Calculated properties

1. intermetallic Y$_{3}$NiPd$_{2}$ in P4/mmm, tetragonal: r2SCAN worst-axis ρ$_{0λ}$ 10.2 ×10⁻¹⁶ Ω m²
2. intermetallic Sr$_{2}$Cu$_{5}$Zn$_{5}$ in Pmmm, orthorhombic: r2SCAN shortest Cu–Cu distance 2.53 Å, distance between the nearest copper and zinc atoms 2.55 Å, distance between the nearest strontium and copper atoms 3.09 Å
3. BaGa$_{2}$TeO$_{6}$ in C2/c, monoclinic: r2SCAN conduction-band density-of-states effective mass 5.6 m_e, conduction band effective density of states N$_{c}$ at 300 K 3.3e+20 cm^-3, ΔE to next CB 0.19 eV, m$_{h}$* 4.9 m_e, m$_{h}$* (DOS) 8.3 m_e, effective density of states in the valence band at 300 K 6e+20 cm^-3
4. intermetallic Hf$_{7}$Ni$_{3}$ in P6$_{3}$mc, hexagonal: r2SCAN plasma energy 1.66 eV, rms electron group velocity at E$_{F}$ 1.41 ×10⁵ m/s, product of resistivity and mean free path 27.0 ×10⁻¹⁶ Ω m², lowest plasma frequency ω$_{p}$ 1.56 eV, highest plasma frequency ω$_{p}$ in any direction 1.71 eV, ρλ product along the best axis 26.6 ×10⁻¹⁶ Ω m²